Calculated properties

Q: What does r²SCAN give for a BeAg2SiTe4(121) slab (I-4)?
A: The surface energy is 0.37 J/m2.

Task: estimate the GGA-PBEsol result for the (111) surface of Ba2Re2O9 (P212121).
Answer: surface energy 0.39 J/m2

Task: estimate the r²SCAN result for a Zr2BiO2(105) slab (I4/mmm).
Answer: surface energy 0.94 J/m2

Q: What does r²SCAN give for the (001) surface of ZrWCo (Imma)?
A: The surface energy is 2.68 J/m2.

Task: estimate the r²SCAN result for a C-type dysprosium oxide(111) slab.
Answer: surface energy 1.10 J/m2

Task: estimate the r²SCAN result for the (010) surface of SrWO2N (Pmma).
Answer: surface energy 1.56 J/m2

Task: estimate the r²SCAN result for a ZrBe4SrO7(10-10) slab (P6_3mc).
Answer: surface energy 1.55 J/m2

Task: estimate the r²SCAN result for a SnCa3S4(110) slab (Pm-3m).
Answer: surface energy 0.56 J/m2

Task: estimate the r²SCAN result for a Rb2WO6Te(100) slab (P-43m) (remark: may be polar).
Answer: surface energy 0.98 J/m2

Q: What does r2SCAN+rVV10 give for an Ag3NOF10(010) slab (P1) (remark: may be polar)?
A: The surface energy is 0.18 J/m2.

Q: What does r²SCAN give for a ScBC(10-13) slab (P6_3/mmc)?
A: The surface energy is 2.16 J/m2.

Task: estimate the r²SCAN result for the (100) surface of Zn3WN4 (P-43m).
Answer: surface energy 1.83 J/m2

Task: estimate the GGA-PBEsol result for the (001) surface of Zr9S2 (P21/c) (remark: perhaps lowered by a distortion).
Answer: surface energy 1.60 J/m2

Q: What does r²SCAN give for the (10-11) surface of LiSrAsO4 (P63)?
A: The surface energy is 0.72 J/m2.

Q: What does r²SCAN give for a CoLiB4(101) slab (Pbam)?
A: The surface energy is 1.86 J/m2.

Q: What does r2SCAN+U+rVV10 give for a CuLa3O6(001) slab (P2/m)?
A: The surface energy is 1.19 J/m2.